DFT results

Calculations on monoclinic ZrTiCl8 [P2] (biaxial ε∥ = +1.5%, (001) plane) with LDA (remark: doubtful) yield a hole mass (harmonic mean over directions) of 1.339 m_e.

Calculations on rhombohedral GeSb2S4 [R3m] with r2SCAN (remark: doubtful: the gap is so narrow that the bands may be inverted) yield a hole mass (harmonic mean over directions) of 0.417 m_e.